Simulation summary

When bismuth interstitial in amorphous WN (seeded in the largest open-volume sites and relaxed, site-averaged) is calculated with r²SCAN (remark: a learned potential made the glass), the Bi Bader charge in the transition state for the lowest-barrier migration hop is 0.51 e, the atomic volume of Bi from Bader analysis, saddle point of the easiest hop is 22.9 Å^3, the magnetic moment of Bi at the saddle point of the lowest-barrier hop is 0.0 μ_B and the NN distance of Bi (saddle point, lowest-barrier hop) is 2.45 Å.
When a free-standing 0.8 nm diameter [110] nanowire of PtAl (P213) (24 atoms per repeat, as Al12Pt12, 300 K, current along the wire) is calculated with PBEsol on rescaled r2SCAN geometries (remark: not checked against measurements), the ballistic conductance is 2.81 G₀, the ballistic conductance normalised to cross-sectional area is 0.433 ×10¹⁵ S/m², the area-normalized ballistic conductance relative to bulk is 2.14 and the (σ/τ)/(σ/τ)_bulk at equal constant τ is 1.10.
We ran CCSD(T)//PBE0-D3(BJ) on the gas-phase reaction Zn(OEt)2 + H2S → Zn(OEt)(SH) + EtOH (remark: not checked against measurements; the reactants first form a complex; the barrier from the reactants' complex may be much higher) and found that its one-step barrier height in enthalpy at 298 K with respect to the free reactants is -18.4 kJ mol⁻¹.
We ran r2SCAN-D4//ωB97X-D3(BJ) on the gas-phase dissociative electron attachment e⁻ + TaCl5(NCMe) → TaCl4(NCMe) + Cl⁻ (NCMe: acetonitrile) (remark: not checked against measurements) and found that its thermochemical threshold E$_{th}$(0 K) is 0.15 eV.
We ran r2SCAN+rVV10//rev-vdW-DF2 on the reaction RhO(MeCp)* → Rh(MeCp)* + O* on Rh(111) (remark: the same calculation in rev-vdW-DF2 missed its lab check; the slab's lower magnetic state isn't used) and found that its energy barrier for the surface reaction from the adsorbed initial state is 0.16 eV.
We ran scalar-relativistic r2SCAN on a pair of neutral Hg atoms in vacuum (state: lowest found, energy reference: free atoms) (remark: not checked against measurements) and found that its interaction potential at an internuclear distance of 1.6 Å is 33.34 eV, its interaction potential at an internuclear distance of 1.8 Å is 14.39 eV, its interaction potential at an internuclear distance of 2 Å is 6.110 eV, its interaction potential at an internuclear distance of 2.2 Å is 2.520 eV, its interaction potential at an internuclear distance of 2.4 Å is 0.979 eV and its interaction potential at an internuclear distance of 2.6 Å is 0.327 eV.
We ran LDA on HfO$_2$ in the tetragonal P42/nmc phase with 18.8% germanium substitution on the cation sublattice (0 GPa, Hf$_{26}$Ge$_6$O$_{64}$ quasirandom supercell, single configuration) (remark: the same calculation in r2SCAN+rVV10 missed its lab check; the tetragonal cell is distorted, and is tetragonal only on average) and found that its mean static dielectric constant at fixed strain is 27.8, its lowest principal static κ at fixed strain is 17.1, its middle principal static relative permittivity at fixed strain is 28.3 and its maximum principal static dielectric constant, strain-clamped is 37.9.
When MoO2Br2 adsorbed on hydroxylated monoclinic ZrO2(-111), with 4.5 bridging OH per nm² (1.33 nm² cell) is calculated with optB88-vdW//r2SCAN+rVV10 (remark: not checked against measurements; includes a rearrangement of the surface; the adsorbed molecule has a nearly broken bond), the energy of molecular adsorption, with negative values meaning bound is -2.36 eV.
When F randomly substituted for Ru in cubic RuAl (Pm$\bar{3}$m, #221) (2.8 defects per 100 lattice sites, i.e. 6% of the Ru sublattice) is calculated with GGA-PBEsol (remark: many defects may have changed form on relaxing), the typical spacing from one fluorine atom to the closest other fluorine atom is 5.27 Å, the typical interatomic distance from fluorine to the closest ruthenium atom is 2.48 Å, the typical interatomic distance from fluorine to the closest aluminum atom is 1.98 Å, the typical spacing from one ruthenium atom to the closest other ruthenium atom is 2.95 Å, the typical interatomic distance from ruthenium to the closest aluminum atom is 2.55 Å and the typical spacing from one aluminum atom to the closest other aluminum atom is 2.93 Å.
When perovskite-phase BaZrO$_3$ with Ca occupying 1 of the Ba sites in 8 formula units (stress-free, space group Pm, pseudocubic axes a ≤ b ≤ c, single domain at 0 K and fixed strain) is calculated with r2SCAN+rVV10 with PBEsol's Born charges and ε∞ (remark: this method missed its lab check; the cell is polar, so this may be a frozen ferroelectric's response), the mean static relative permittivity is 45.1, the static dielectric constant ε$_0$ in the a direction is 46.5, the b-axis static dielectric constant is 48.0 and the static dielectric constant along c is 40.9.
When the band of the antisymmetric C-F stretch of CF bonded to C and two F (mixed with the skeletal bend at C bonded to C and three F; the higher in wavenumber of 2 such; one mode per cell) at the reacting site after the step OH* + CF3COOH → O2CCF3* + H2O on hydroxylated monoclinic HfO$_2$($\bar{1}$11) with terminal and bridging OH densities of 2.3 and 2.3 nm⁻² respectively (supercell cross-section 1.3 nm²) is calculated with rev-vdW-DF2 (remark: the product may have lower forms), the average bond length for the stretching mode is 1.342 Å.
When the reaction N-H* + MoO2(acac)2 → N-MoO2(acac)* + Hacac (MoO2(acac)2 = bis(acetylacetonato)dioxomolybdenum) at a full inhibitor layer of acetic acid (bound by AcOH + NH2* → C2H3O2* + NH3; 4.3 per nm²), less one molecule per cell, on amorphous Si$_3$N$_4$ surface with 4.3 NH$_2$ nm⁻² and 4.3 NH nm⁻² (cell footprint 1.16 nm², gas pressure set to 10 Pa) is calculated with transition-state theory on HSE06-D3(BJ)//r2SCAN+rVV10 (remark: not checked against measurements; its edge-sharing tetrahedra may be unusually reactive; one patch of a glass that a learned potential made; the slab has a lower form; with estimated vibrations), the base-10 logarithm of the reverse rate coefficient in s⁻¹ at 250 °C is 0.2 and the log10 of the reactive uptake coefficient at 250 °C is -12.0.
When solid In(C13H20N2O2)Cl (C13H20N2O2 has SMILES CC([O-])=CC(C)=NCCCN=C(C)C=C(C)[O-]) (P$\bar{1}$ molecular crystal with 4 formula units in the primitive unit cell) is calculated with r2SCAN-D4//rev-vdW-DF2 (remark: the same calculation in rev-vdW-DF2 missed its lab check on differences between like compounds), the magnitude of the static lattice energy (vibrations neglected) is 144.7 kJ mol⁻¹, the subl. enthalpy (298 K, ΔE$_{static}$ − 2RT approximation) is 139.7 kJ mol⁻¹ and the D4 dispersion correction to the static sublimation energy is 76.5 kJ mol⁻¹.
We ran PBE0-D3(BJ)/SMD//B3LYP-D4 with no outer waters and a literature proton hydration energy on the aqueous protolysis reaction [Ru(NH$_3$)(H$_2$O)$_5$]³⁺ ⇄ [Ru(NH$_3$)(OH)(H$_2$O)$_4$]²⁺ + H⁺ (remark: the same calculation in ωB97M-V/SMD missed its lab check; the method's mean absolute error on like measurements is 4.1 log units) and found that its pKa value at 25 °C is -4.5.
We ran r2SCAN+rVV10 with PBEsol's Born charges and ε∞ on a periodic (111) heterostructure of alternating SrTiO$_3$ and SrSnO$_3$ perovskite layers (single P21/c domain at 0 K, 1 then 1 cation planes repeated, cell clamped at its stress-free dimensions, pseudocubic axes c ≥ b ≥ a) (remark: this method missed its lab check; omits the quantum motion that keeps real SrTiO3 non-polar) and found that its min. principal dielectric constant (static) is 25.1, its median eigenvalue of the static permittivity tensor ε$_s$ is 28.5 and its max. principal static k-value is 31.8.
We ran one-shot HSE06 on r2SCAN+rVV10 orbitals and geometries on a free-standing (101) film of 6 cation layers cut from tetragonal (P42/nmc) ZrO2 (indexed on a 3.6 × 3.6 × 5.2 Å cell, bare, doped with 1 Ti for Zr per 45 Å² cell, dopants in the second cation layer) (remark: not checked against measurements) and found that its E$_{sol}$ (from rutile TiO$_2$, releasing m-ZrO$_2$) is 0.148 eV per Ti.